With DFT-LDA, we obtain for Se_{As} in chalcopyrite ZnSnAs₂ (sublattice concentration 1/16) (remark: doubtful: it includes the strain energy of another functional's geometry) a ΔE_sub of 0.11 eV.

With r2SCAN meta-GGA, we obtain for VCr2Mn (I4/mmm) an a-axis lattice constant of 4.017 Å and a lattice parameter c of 11.38 Å.